Compound & Space group & Functional & Result \\
\hline
C$_{16}$H$_{48}$Si$_{8}$ & P-1 & r²SCAN+rVV10 & average Bader volume of Si 13.6 Å3; average Bader volume of C 14.5 Å3; average Bader volume of H 7.3 Å3 \\
Au$_{6}$MgGe$_{2}$ & C2/m & r²SCAN & average Bader volume of Mg 5.8 Å3; average Bader volume of Au 21.7 Å3; average Bader volume of Ge 16.0 Å3 \\
Ir$_{2}$Ta$_{2}$Ca & I4/mmm & r²SCAN & average Bader volume of Ca 13.7 Å3; average Bader volume of Ta 16.1 Å3; average Bader volume of Ir 28.5 Å3 \\
GaAuSr$_{2}$ & P2$_{1}$/m & r²SCAN & average Bader volume of Sr 22.8 Å3; average Bader volume of Au 39.8 Å3; average Bader volume of Ga 36.4 Å3 \\
Pd$_{2}$Ni$_{3}$Nb & Cmmm & r²SCAN & average Bader volume of Nb 12.2 Å3; average Bader volume of Ni 11.7 Å3; average Bader volume of Pd 15.5 Å3 \\
AgPt$_{2}$B$_{2}$ & I4/mmm & r²SCAN & average Bader volume of Pt 18.1 Å3; average Bader volume of Ag 16.2 Å3; average Bader volume of B 5.7 Å3 \\
ScV2Pt9 & P4/mmm & r²SCAN & average Bader volume of Sc 9.1 Å3; average Bader volume of V 9.2 Å3; average Bader volume of Pt 17.1 Å3 \\
IrCoHf$_{2}$ & P4/mmm & r²SCAN & average Bader volume of Hf 13.2 Å3; average Bader volume of Co 17.4 Å3; average Bader volume of Ir 22.9 Å3 \\
Al$_{3}$Pt & P2$_{1}$/m & r²SCAN & average Bader volume of Pt 36.5 Å3; average Bader volume of Al 9.6 Å3 \\
Al$_{5}$Y$_{3}$S$_{12}$ & Ia-3d & r²SCAN & average Bader volume of Y 14.7 Å3; average Bader volume of Al 4.9 Å3; average Bader volume of S 28.5 Å3 \\
Ti2GeO6 & P42/mnm & r²SCAN & average Bader volume of Ti 6.8 Å3; average Bader volume of Ge 6.0 Å3; average Bader volume of O 11.8 Å3 \\
Ga$_{3}$Cu$_{2}$Hf$_{2}$ & Cmcm & r²SCAN & average Bader volume of Hf 15.2 Å3; average Bader volume of Cu 14.0 Å3; average Bader volume of Ga 17.7 Å3 \\